Relaxed structures from a DFT study of C on Si's site near the interface of nitrided SiO2 on 4H-SiC(11-20)

They can include metastable forms and reference structures, such as a clean host or a free molecule. Learned potentials proposed many of the starting structures, and made any amorphous part.

A periodic cell (C69H4N12O60Si106, charge +1, net moment 1 μB), relaxed in r2SCAN:
251
Lattice="10.6618 0 0 0 10.0772 0 0.2082 1.0451 27.3764" pbc="T T T"
Si 2.632 0.168 0.599
C 2.724 2.127 0.564
Si 0.948 2.876 0.636
Si 8.019 0.396 0.727
Si 9.95 5.383 0.683
Si 6.199 7.812 0.711
C 6.305 9.685 0.706
Si 6.268 2.848 0.784
Si 4.589 5.281 0.777
Si 0.933 7.839 0.772
N 7.853 2.146 0.916
N 0.874 4.638 0.856
N 6.212 4.6 0.902
N 4.625 7.032 0.911
N 10.009 7.132 0.908
N 1.004 9.601 0.858
C 0.041 2.121 2.137
C 8.934 4.661 2.129
C 3.619 9.653 2.131
Si 0.074 0.233 2.173
Si 5.376 0.257 2.2
C 5.348 2.14 2.249
Si 3.583 2.738 2.201
Si 8.912 2.771 2.178
C 3.582 4.635 2.222
Si 1.819 5.267 2.202
Si 7.165 5.278 2.199
C 1.874 7.147 2.223
C 7.204 7.165 2.159
Si 3.645 7.747 2.207
Si 8.978 7.793 2.185
C 8.962 9.694 2.163
Si 2.72 0.21 3.709
Si 8.069 0.24 3.735
C 2.694 2.109 3.731
Si 0.919 2.743 3.722
Si 9.821 5.274 3.727
Si 6.297 7.79 3.734
C 0.939 9.678 3.746
C 6.287 9.682 3.733
C 8.064 2.142 3.757
Si 6.272 2.758 3.764
C 0.934 4.636 3.752
C 6.284 4.652 3.764
Si 4.494 5.265 3.761
C 4.516 7.166 3.77
C 9.829 7.175 3.759
Si 0.956 7.785 3.754
Si 0.061 0.229 5.282
Si 5.395 0.228 5.271
C 0.051 2.122 5.281
C 5.382 2.123 5.294
Si 3.6 2.74 5.274
Si 8.94 2.751 5.291
C 3.603 4.629 5.294
C 8.938 4.64 5.281
Si 1.826 5.262 5.284
Si 7.164 5.272 5.291
C 1.84 7.159 5.294
C 7.174 7.166 5.286
Si 3.619 7.786 5.289
Si 8.948 7.79 5.29
C 3.615 9.675 5.269
C 8.946 9.678 5.284
C 2.717 2.119 6.826
C 8.05 2.124 6.839
Si 0.941 2.744 6.816
Si 6.271 2.747 6.824
C 0.94 4.632 6.829
C 6.274 4.636 6.833
Si 4.495 5.263 6.823
Si 9.829 5.267 6.819
C 4.502 7.159 6.833
C 9.834 7.161 6.836
Si 0.949 7.784 6.821
Si 6.277 7.787 6.815
C 0.949 9.672 6.832
C 6.279 9.673 6.819
Si 2.724 10.304 6.812
Si 8.056 10.307 6.818
Si 5.39 10.304 8.347
C 5.384 2.12 8.362
C 10.716 2.118 8.367
Si 3.606 2.742 8.362
Si 8.94 2.744 8.372
C 3.605 4.631 8.365
C 8.938 4.632 8.368
Si 1.829 5.261 8.357
Si 7.162 5.262 8.361
C 1.836 7.157 8.361
C 7.169 7.156 8.363
Si 3.613 7.784 8.358
Si 8.944 7.783 8.363
C 3.613 9.672 8.362
C 8.948 9.672 8.366
Si 10.724 10.303 8.368
C 2.715 2.117 9.918
C 8.049 2.124 9.929
Si 0.937 2.736 9.902
Si 6.267 2.742 9.893
C 0.935 4.624 9.901
C 6.271 4.631 9.902
Si 4.495 5.26 9.893
Si 9.823 5.253 9.902
C 4.503 7.158 9.905
C 9.836 7.15 9.917
Si 0.949 7.781 9.883
Si 6.278 7.784 9.886
C 0.954 9.668 9.927
C 6.287 9.667 9.885
Si 2.732 10.301 9.904
Si 8.06 10.308 9.894
C 5.386 2.114 11.425
C 3.611 4.634 11.432
Si 1.827 5.24 11.425
Si 7.145 5.245 11.44
C 7.186 7.148 11.438
C 1.828 7.151 11.412
Si 3.62 7.782 11.435
Si 8.952 7.805 11.425
C 8.957 9.675 11.435
Si 5.411 10.3 11.408
C 10.714 2.112 11.453
Si 3.597 2.743 11.455
Si 8.93 2.716 11.484
C 8.927 4.629 11.466
C 3.623 9.676 11.457
Si 10.739 10.297 11.473
C 2.675 2.134 13.049
Si 0.898 2.702 13.017
Si 6.253 2.712 12.982
C 0.92 4.622 12.987
C 6.253 4.588 12.999
Si 4.474 5.255 12.986
Si 9.829 5.277 12.977
C 4.521 7.143 12.986
C 9.836 7.233 13.036
Si 1.052 7.803 12.968
Si 6.27 7.78 12.961
C 6.309 9.662 12.958
Si 8.107 10.203 13.008
Si 2.747 10.33 13.007
C 8.043 2.063 13.088
C 0.994 9.671 13.083
N 7.184 7.039 14.233
N 2.025 7.106 14.237
N 10.584 1.967 14.348
N 5.229 2.115 14.268
N 3.486 4.611 14.316
C 9.441 7.953 14.278
N 9.177 9.334 14.292
Si 7.189 5.305 14.446
Si 1.889 5.369 14.406
Si 5.382 10.436 14.39
Si 3.651 2.855 14.484
C 8.98 4.691 14.549
Si 3.611 7.806 14.47
C 3.682 9.669 14.49
Si 9.009 2.75 14.573
Si 10.698 10.3 14.606
O 9.727 7.355 15.424
H 3.173 10.02 15.398
O 6.438 10.122 15.567
O 0.879 5.242 15.709
O 6.442 4.904 15.811
Si 9.959 5.651 15.817
H 8.445 2.288 15.86
O 4.236 7.276 15.865
O 3.153 2.509 16.009
O 0.513 9.886 16.118
O 4.148 4.684 17.122
Si 5.728 5.045 17.242
Si 6.413 10.022 17.161
O 9.472 5.489 17.337
Si 3.328 3.326 17.424
Si 4.641 7.589 17.402
O 5.138 9.116 17.549
O 7.791 9.37 17.621
O 6.362 1.418 17.768
O 5.84 6.564 17.767
Si 0.562 10 17.767
O 1.88 3.617 18.038
O 0.376 1.48 18.1
O 6.403 3.995 18.25
O 1.984 9.499 18.343
O 3.384 7.344 18.381
O 4.195 2.525 18.541
O 10.093 9.176 18.597
Si 5.809 2.57 18.732
Si 9.832 5.189 18.906
Si 0.866 2.75 18.955
Si 8.539 9.341 19.047
O 10.199 3.642 19.174
O 0.449 6.097 19.312
Si 2.78 8.496 19.347
O 8.599 5.595 19.873
O 7.884 8.11 19.854
O 4.056 9.199 20.037
O 8.278 10.662 19.952
O 6.299 2.358 20.234
O 1.642 2.316 20.297
O 1.83 7.906 20.517
Si 0.675 6.811 20.757
Si 8.438 6.931 20.798
Si 7.205 1.245 20.985
O 9.922 7.446 21.239
Si 4.561 9.802 21.447
O 6.141 10.192 21.472
O 3.679 1.06 21.623
Si 2.297 1.875 21.701
O 1.031 5.714 21.895
O 8.048 1.993 22.145
O 7.484 6.66 22.056
O 1.175 0.976 22.457
O 2.67 3.157 22.623
O 9.686 4.123 22.644
O 4.281 8.678 22.573
O 7.004 4.252 22.951
Si 8.323 3.307 23.061
Si 0.184 5.16 23.169
Si 6.834 5.83 23.304
O 5.296 6.351 23.532
Si 4.936 7.925 23.843
O 10.174 6.367 23.978
O 6.396 8.56 24.059
Si 1.021 10.85 24.056
Si 2.327 3.391 24.187
O 1.219 4.55 24.237
O 10.131 10.741 24.423
O 1.901 9.591 24.519
O 8.586 2.814 24.589
O 7.676 6.012 24.685
O 1.651 2.062 24.809
O 7.563 10.543 25.028
O 3.612 3.74 25.086
Si 9.095 6.674 25.122
O 4.008 8.232 25.145
O 8.895 8.276 25.051
Si 8.9 1.351 25.199
Si 7.438 8.952 25.202
Si 2.841 9.178 25.767
Si 4.047 3.988 26.617
O 9.534 6.128 26.583
O 6.913 8.4 26.624
O 3.387 10.494 26.614
O 9.183 1.32 26.786
O 5.598 3.467 26.834
H 0.409 3.609 26.78
O 4.114 5.616 26.846
O 1.883 8.369 26.794
H 5.974 11.076 27.191

A periodic cell (C69H4N12O60Si106, charge +1, net moment 1 μB), relaxed in r2SCAN:
251
Lattice="10.6618 0 0 0 10.0772 0 0.2082 1.0451 27.3764" pbc="T T T"
Si 2.627 0.171 0.592
C 2.716 2.13 0.561
Si 0.94 2.878 0.631
Si 8.013 0.399 0.721
Si 9.941 5.387 0.675
Si 6.19 7.816 0.704
C 6.298 9.689 0.702
Si 6.259 2.851 0.777
Si 4.58 5.286 0.772
Si 0.929 7.842 0.765
N 7.844 2.15 0.914
N 0.865 4.64 0.856
N 6.202 4.603 0.899
N 4.618 7.036 0.911
N 10.005 7.135 0.903
N 0.999 9.604 0.856
C 0.034 2.125 2.136
C 8.928 4.665 2.126
C 3.612 9.657 2.129
Si 0.069 0.236 2.169
Si 5.37 0.261 2.196
C 5.34 2.144 2.246
Si 3.574 2.741 2.196
Si 8.904 2.775 2.173
C 3.575 4.638 2.221
Si 1.812 5.271 2.199
Si 7.157 5.283 2.193
C 1.867 7.151 2.221
C 7.198 7.169 2.151
Si 3.639 7.751 2.205
Si 8.973 7.797 2.178
C 8.956 9.698 2.159
Si 2.716 0.213 3.709
Si 8.065 0.243 3.732
C 2.689 2.112 3.73
Si 0.911 2.746 3.72
Si 9.814 5.278 3.722
Si 6.294 7.794 3.728
C 0.934 9.681 3.744
C 6.281 9.686 3.729
C 8.058 2.146 3.754
Si 6.263 2.762 3.76
C 0.929 4.638 3.752
C 6.279 4.655 3.76
Si 4.486 5.27 3.759
C 4.512 7.17 3.769
C 9.825 7.178 3.752
Si 0.953 7.788 3.753
Si 0.06 0.231 5.285
Si 5.393 0.232 5.272
C 0.048 2.125 5.282
C 5.378 2.127 5.293
Si 3.593 2.743 5.275
Si 8.932 2.754 5.29
C 3.602 4.632 5.295
C 8.937 4.643 5.278
Si 1.82 5.265 5.285
Si 7.158 5.277 5.287
C 1.838 7.161 5.292
C 7.172 7.169 5.275
Si 3.619 7.789 5.293
Si 8.948 7.793 5.287
C 3.61 9.678 5.269
C 8.942 9.68 5.279
C 2.717 2.122 6.829
C 8.048 2.126 6.836
Si 0.936 2.745 6.822
Si 6.266 2.751 6.825
C 0.942 4.633 6.831
C 6.275 4.639 6.83
Si 4.492 5.266 6.828
Si 9.826 5.269 6.818
C 4.503 7.162 6.834
C 9.836 7.162 6.826
Si 0.952 7.786 6.828
Si 6.282 7.79 6.813
C 0.946 9.673 6.832
C 6.276 9.677 6.814
Si 2.724 10.306 6.82
Si 8.056 10.309 6.821
C 7.173 7.161 8.345
C 5.384 2.125 8.362
C 10.718 2.117 8.37
Si 3.604 2.746 8.373
Si 8.937 2.744 8.375
C 3.611 4.634 8.37
C 8.943 4.632 8.364
Si 1.831 5.262 8.367
Si 7.163 5.269 8.362
C 1.843 7.156 8.361
Si 3.618 7.786 8.375
Si 8.952 7.782 8.365
C 3.611 9.675 8.366
C 8.948 9.67 8.36
Si 0.064 10.302 8.381
Si 5.39 10.31 8.354
C 2.722 2.118 9.927
C 8.048 2.119 9.921
Si 0.938 2.733 9.917
Si 6.268 2.75 9.9
C 0.949 4.621 9.908
C 6.28 4.637 9.9
Si 9.831 5.249 9.906
Si 4.501 5.265 9.907
C 9.854 7.145 9.898
C 4.51 7.162 9.915
Si 0.968 7.774 9.907
Si 6.289 7.788 9.882
C 0.956 9.663 9.929
C 6.28 9.675 9.881
Si 2.733 10.3 9.924
Si 8.059 10.306 9.903
C 5.395 2.137 11.436
Si 1.841 5.239 11.447
Si 7.159 5.27 11.437
C 1.848 7.147 11.437
C 7.191 7.166 11.39
Si 8.968 7.783 11.42
C 8.953 9.666 11.426
Si 5.408 10.312 11.422
C 10.715 2.102 11.455
Si 8.929 2.714 11.483
Si 3.6 2.75 11.475
C 3.635 4.642 11.452
C 8.934 4.616 11.451
Si 3.65 7.779 11.478
C 3.619 9.677 11.47
Si 10.73 10.284 11.49
C 6.302 9.677 12.946
Si 0.887 2.674 13.041
Si 6.274 2.756 13
C 0.935 4.601 12.994
C 6.3 4.658 13.027
Si 4.508 5.274 13.019
Si 9.843 5.261 12.966
C 4.614 7.155 13.042
C 9.834 7.189 13.015
Si 0.998 7.771 13.003
Si 6.395 7.799 12.971
Si 8.086 10.217 13.023
Si 2.722 10.318 13.031
C 2.674 2.124 13.058
C 8.04 2.074 13.071
C 0.966 9.643 13.083
N 2.055 7.098 14.231
N 7.554 7.179 14.183
N 10.556 1.905 14.337
N 5.24 2.131 14.266
N 3.501 4.61 14.32
C 8.988 7.724 14.253
N 9.028 9.317 14.269
Si 1.896 5.369 14.421
Si 5.376 10.444 14.387
Si 3.657 2.858 14.489
C 9.021 4.645 14.546
Si 7.315 5.419 14.451
Si 3.629 7.808 14.495
C 3.678 9.673 14.498
Si 9.006 2.73 14.569
Si 10.583 10.199 14.582
O 9.583 7.235 15.438
H 3.176 10.023 15.411
O 6.402 10.112 15.576
O 0.892 5.245 15.721
H 8.41 2.259 15.838
O 6.478 5.07 15.782
Si 9.954 5.633 15.827
O 4.22 7.297 15.912
O 3.169 2.509 16.015
O 0.423 9.826 16.101
O 4.186 4.687 17.095
Si 5.761 5.082 17.216
Si 6.41 10.016 17.168
Si 3.357 3.339 17.422
O 9.495 5.382 17.353
Si 4.64 7.598 17.446
O 5.136 9.126 17.595
O 7.787 9.355 17.617
Si 0.532 9.976 17.735
O 6.39 1.415 17.767
O 5.836 6.575 17.819
O 1.91 3.611 18.048
O 0.398 1.467 18.063
O 6.455 3.997 18.179
O 1.96 9.464 18.293
O 3.396 7.341 18.44
O 4.235 2.551 18.539
O 10.086 9.171 18.613
Si 5.851 2.591 18.705
Si 0.896 2.718 18.943
Si 9.848 5.14 18.92
Si 8.53 9.321 19.045
O 10.239 3.604 19.229
O 0.449 6.078 19.323
Si 2.749 8.511 19.349
O 7.876 8.083 19.846
O 8.608 5.557 19.881
O 3.987 9.276 20.044
O 8.275 10.642 19.956
O 6.342 2.392 20.213
O 1.685 2.252 20.271
O 1.799 7.925 20.522
Si 0.665 6.808 20.758
Si 8.431 6.904 20.786
Si 7.209 1.253 20.97
O 9.906 7.426 21.245
Si 4.549 9.822 21.451
O 6.128 10.211 21.451
O 3.695 1.083 21.715
Si 2.296 1.873 21.707
O 1.036 5.724 21.909
O 7.471 6.643 22.046
O 8.05 1.987 22.145
O 1.162 0.979 22.456
O 2.623 3.181 22.613
O 9.678 4.132 22.649
O 4.288 8.666 22.553
O 6.994 4.241 22.96
Si 8.321 3.303 23.056
Si 0.178 5.169 23.171
Si 6.827 5.821 23.297
O 5.291 6.346 23.537
Si 4.935 7.923 23.829
O 10.17 6.378 23.981
O 6.394 8.561 24.05
Si 1.013 10.851 24.052
Si 2.305 3.398 24.183
O 1.198 4.556 24.257
O 10.125 10.733 24.429
O 1.895 9.593 24.518
O 8.586 2.812 24.588
O 7.669 6.013 24.681
O 1.642 2.063 24.809
O 7.555 10.544 25.037
O 3.596 3.742 25.08
Si 9.085 6.676 25.116
O 4.008 8.238 25.135
O 8.887 8.278 25.061
Si 8.895 1.35 25.195
Si 7.429 8.952 25.196
Si 2.841 9.18 25.758
Si 4.036 3.991 26.608
O 9.522 6.128 26.582
O 6.896 8.401 26.618
O 3.384 10.495 26.613
O 9.179 1.324 26.785
O 5.587 3.471 26.83
H 0.397 3.612 26.779
O 4.102 5.619 26.845
O 1.886 8.371 26.793
H 5.968 11.08 27.186

A periodic cell (C69H4N12O60Si106, charge +2), relaxed in r2SCAN:
251
Lattice="10.6618 0 0 0 10.0772 0 0.2082 1.0451 27.3764" pbc="T T T"
Si 2.62 0.174 0.579
C 2.708 2.135 0.556
Si 0.931 2.879 0.619
Si 8.008 0.404 0.711
Si 9.93 5.394 0.663
Si 6.184 7.822 0.693
C 6.29 9.695 0.697
Si 6.25 2.857 0.766
Si 4.569 5.294 0.761
Si 0.923 7.846 0.755
N 7.833 2.155 0.913
N 0.853 4.642 0.857
N 6.191 4.609 0.899
N 4.611 7.041 0.91
N 9.998 7.14 0.902
N 0.994 9.607 0.855
C 0.026 2.129 2.134
C 8.921 4.67 2.123
C 7.19 7.175 2.149
C 3.603 9.661 2.126
Si 0.063 0.239 2.164
Si 5.364 0.265 2.19
C 5.333 2.148 2.244
Si 3.563 2.745 2.185
Si 8.895 2.781 2.166
C 3.568 4.642 2.219
Si 1.803 5.278 2.19
Si 7.149 5.291 2.185
C 1.859 7.155 2.218
Si 3.633 7.756 2.199
Si 8.967 7.803 2.171
C 8.948 9.703 2.157
Si 2.713 0.216 3.705
Si 8.062 0.247 3.727
C 2.685 2.115 3.727
Si 0.903 2.749 3.712
Si 9.806 5.285 3.714
C 9.819 7.181 3.749
Si 6.29 7.799 3.723
C 0.928 9.684 3.743
C 6.274 9.689 3.726
C 8.052 2.149 3.753
Si 6.255 2.767 3.754
C 0.923 4.64 3.751
C 6.274 4.659 3.759
Si 4.478 5.275 3.752
C 4.506 7.173 3.766
Si 0.95 7.793 3.75
Si 0.059 0.234 5.285
Si 5.391 0.235 5.271
C 0.045 2.127 5.282
C 5.374 2.129 5.292
Si 3.587 2.746 5.27
Si 8.927 2.758 5.285
C 3.599 4.635 5.293
C 8.935 4.645 5.276
Si 1.816 5.269 5.281
Si 7.152 5.281 5.282
C 1.835 7.163 5.29
C 7.168 7.172 5.272
Si 3.617 7.793 5.292
Si 8.947 7.797 5.286
C 3.607 9.68 5.267
C 8.938 9.683 5.278
C 2.716 2.123 6.829
C 8.048 2.127 6.837
Si 0.934 2.748 6.82
Si 6.264 2.754 6.823
C 0.943 4.634 6.831
C 6.276 4.64 6.828
Si 4.49 5.269 6.826
Si 9.825 5.272 6.815
C 4.503 7.163 6.833
C 9.835 7.163 6.824
Si 0.953 7.788 6.83
Si 6.283 7.793 6.815
C 0.945 9.674 6.832
C 6.275 9.678 6.813
Si 2.725 10.308 6.823
Si 8.056 10.312 6.824
C 7.175 7.161 8.344
C 5.387 2.125 8.362
C 10.721 2.117 8.372
Si 3.604 2.747 8.373
Si 8.938 2.746 8.374
C 3.615 4.634 8.37
C 8.947 4.632 8.364
Si 1.833 5.262 8.367
Si 7.164 5.27 8.361
C 1.845 7.156 8.36
Si 3.622 7.787 8.379
Si 8.955 7.783 8.368
C 3.613 9.675 8.366
C 8.95 9.67 8.361
Si 0.068 10.303 8.386
Si 5.393 10.312 8.358
C 2.728 2.118 9.928
C 8.054 2.119 9.923
Si 0.943 2.734 9.919
Si 6.272 2.751 9.9
C 0.956 4.62 9.909
C 6.286 4.636 9.9
Si 9.835 5.248 9.907
Si 4.505 5.265 9.909
C 9.858 7.144 9.897
C 4.515 7.161 9.915
Si 0.974 7.774 9.913
Si 6.294 7.788 9.887
C 0.96 9.663 9.93
C 6.284 9.674 9.881
Si 2.739 10.3 9.931
Si 8.063 10.307 9.909
C 5.403 2.135 11.437
Si 7.166 5.268 11.44
C 1.856 7.144 11.437
C 7.198 7.163 11.391
Si 8.976 7.781 11.427
C 8.962 9.663 11.427
Si 5.415 10.313 11.428
C 10.724 2.1 11.457
Si 3.607 2.75 11.479
Si 8.936 2.714 11.486
C 3.644 4.641 11.452
C 8.943 4.614 11.452
Si 1.849 5.237 11.451
Si 3.659 7.778 11.485
C 3.625 9.675 11.472
Si 10.739 10.284 11.498
C 6.311 9.674 12.946
Si 0.898 2.672 13.046
Si 6.283 2.755 13.004
C 0.946 4.599 12.996
C 6.311 4.656 13.027
Si 4.517 5.273 13.024
Si 9.853 5.257 12.971
C 4.622 7.154 13.043
C 9.844 7.185 13.014
Si 1.008 7.771 13.011
Si 6.404 7.798 12.977
Si 8.092 10.219 13.031
Si 2.732 10.32 13.04
C 2.686 2.124 13.059
C 8.051 2.073 13.072
C 0.974 9.641 13.084
N 2.068 7.096 14.229
N 7.567 7.176 14.181
N 10.567 1.903 14.338
N 5.251 2.128 14.265
N 3.511 4.609 14.319
C 8.996 7.723 14.263
N 9.041 9.313 14.265
Si 1.908 5.367 14.428
Si 5.388 10.444 14.396
Si 3.668 2.858 14.498
C 9.032 4.644 14.548
Si 7.324 5.413 14.459
Si 3.641 7.808 14.505
C 3.689 9.673 14.502
Si 9.018 2.73 14.576
Si 10.598 10.2 14.594
O 9.592 7.235 15.439
H 3.192 10.021 15.42
O 6.423 10.104 15.572
O 0.901 5.247 15.721
H 8.42 2.249 15.84
O 6.484 5.067 15.783
Si 9.962 5.631 15.837
O 4.235 7.294 15.913
O 3.176 2.508 16.016
O 0.433 9.819 16.103
O 4.194 4.684 17.09
Si 5.769 5.079 17.223
Si 6.424 10.016 17.17
Si 3.364 3.339 17.429
O 9.497 5.377 17.354
Si 4.652 7.598 17.453
O 5.147 9.127 17.588
O 7.802 9.36 17.616
Si 0.542 9.974 17.744
O 6.394 1.421 17.753
O 5.848 6.574 17.818
O 1.912 3.612 18.043
O 0.405 1.467 18.05
O 6.463 3.994 18.181
O 1.971 9.461 18.291
O 3.404 7.339 18.437
O 4.241 2.55 18.541
O 10.096 9.169 18.617
Si 5.858 2.588 18.707
Si 0.899 2.716 18.938
Si 9.849 5.136 18.926
Si 8.539 9.318 19.05
O 10.24 3.598 19.224
O 0.45 6.074 19.322
Si 2.756 8.507 19.351
O 7.88 8.078 19.839
O 8.607 5.552 19.883
O 3.996 9.272 20.041
O 8.281 10.638 19.959
O 6.347 2.383 20.212
O 1.688 2.244 20.263
O 1.804 7.921 20.519
Si 0.668 6.806 20.757
Si 8.433 6.901 20.785
Si 7.213 1.246 20.974
O 9.907 7.423 21.243
Si 4.553 9.821 21.45
O 6.133 10.204 21.455
O 3.697 1.082 21.711
Si 2.298 1.869 21.7
O 1.038 5.721 21.908
O 7.47 6.644 22.045
O 8.051 1.982 22.15
O 1.163 0.976 22.451
O 2.619 3.179 22.604
O 9.675 4.133 22.646
O 4.282 8.668 22.555
O 6.99 4.24 22.956
Si 8.318 3.304 23.053
Si 0.176 5.167 23.166
Si 6.823 5.819 23.291
O 5.288 6.345 23.536
Si 4.932 7.922 23.824
O 10.171 6.376 23.98
O 6.389 8.563 24.05
Si 1.011 10.849 24.044
Si 2.3 3.395 24.172
O 1.192 4.55 24.257
O 10.125 10.734 24.43
O 1.887 9.587 24.517
O 8.582 2.817 24.588
O 7.663 6.013 24.678
O 1.647 2.057 24.806
O 7.553 10.546 25.046
O 3.591 3.744 25.072
Si 9.079 6.676 25.105
O 4.008 8.236 25.138
O 8.885 8.279 25.061
Si 8.894 1.355 25.188
Si 7.428 8.953 25.189
Si 2.838 9.176 25.748
Si 4.028 3.997 26.593
O 9.51 6.129 26.579
O 6.896 8.401 26.617
O 3.38 10.493 26.612
O 9.179 1.334 26.785
O 5.578 3.476 26.827
H 0.383 3.614 26.772
O 4.09 5.623 26.842
O 1.886 8.37 26.794
H 5.964 11.084 27.177
